formula  case  theory  remark  log10 of an upper bound on the high-pressure rate constant in s⁻¹ at 200 °C  log10 of an upper bound on the high-pressure rate constant in s⁻¹ at 300 °C  log10 of an upper bound on the high-pressure rate constant in s⁻¹ at 400 °C
gas-phase reaction WCl2(NMe2)4 → WCl(NMe2)4 + Cl  -  a collision-limit estimate on ωB97M-V//PBE0-D3(BJ)  not checked against measurements; the functionals disagree widely  -13.5  -8.2  -4.4
gas-phase reaction ScCp2Br → ScCp2 + Br  -  a collision-limit estimate on CCSD(T)//PBE0-D3(BJ)  not checked against measurements  -31.1  -22.8  -16.9
gas-phase reaction Zn(thd)2 → Zn(thd) + thd  thd: 2,2,6,6-tetramethyl-3,5-heptanedionato  a collision-limit estimate on PBE0-D3(BJ)  not checked against measurements  -23.6  -15.6  -10.0
the gas-phase reaction TaCl(NMe2)4 → TaCl(NMe2)3 + NMe2  -  a collision-limit estimate on ωB97M(2)//PBE0-D3(BJ)  not checked against measurements  -13.6  -7.8  -3.7
the gas-phase reaction ZnCl2(thf) → ZnCl2 + THF  thf: tetrahydrofuran  a collision-limit estimate on CCSD(T)//PBE0-D3(BJ)  not checked against measurements  7.6  9.3  10.5
gas-phase reaction BiMe2(tBu) → BiMe2 + tBu  -  a collision-limit estimate on CCSD(T)//PBE0-D3(BJ)  not checked against measurements  -1.4  2.3  4.8
gas-phase reaction Rh(hfac)(CO)2 → Rh(hfac)(CO) + CO  hfac: hexafluoroacetylacetonato  a collision-limit estimate on r2SCAN-D4//PBE0-D3(BJ)  not checked against measurements  -8.3  -3.7  -0.4
gas-phase reaction AlMeCl2(SMe2) → AlMeCl2 + Me2S  -  a collision-limit estimate on ωB97M-V//PBE0-D3(BJ)  not checked against measurements  6.9  8.8  10.1
gas-phase reaction HfCl(OMe)3 → Hf(OMe)3 + Cl  -  a collision-limit estimate on ωB97M-V//PBE0-D3(BJ)  not checked against measurements  -38.8  -28.7  -21.6
the gas-phase reaction RuCl4 → RuCl3 + Cl  -  a collision-limit estimate on PBE0-D3(BJ)  not checked against measurements; a ground state's spin is unsure  -8.1  -3.6  -0.3
the gas-phase reaction GeMeF3 → GeMeF2 + F  -  a collision-limit estimate on ωB97M(2)//PBE0-D3(BJ)  not checked against measurements  -41.7  -31.3  -24.0
gas-phase reaction RhF3 → RhF2 + F  -  a collision-limit estimate on CCSD(T)//PBE0-D3(BJ)  not checked against measurements; the program warned about an electronic state  -7.0  -3.0  -0.2